- Cl-Si(100) surface (2×1, 1 Cl on each dimer atom), etch step (*Si)2(*SiCl)SiCl + H2O(g) → (*Si)2SiCl(OH) + *SiHCl (H2O breaking the Si-Si dimer bond), 1.18 nm² surface cell: r2SCAN+rVV10 change in zero-point energy from the adsorbed reactant to the transition state -0.10 eV, zero-point vibrational energy (ZPVE) contribution to the transition state energy relative to isolated reactants -0.03 eV, ΔZPE_ads (before reaction) 0.07 eV, zero-point energy correction to the reaction energy relative to the separated reactants 0.02 eV